Simulation summary

Q: What does LAK give for Al2PdNi3Mg2 (No. 107) (remark: doubtful: it includes the strain energy of another functional's geometry)?
A: The enthalpy of mixing ΔH_mix from the P4/mmm end members MgNi2Al and MgPd2Al is 15.55 meV per atom.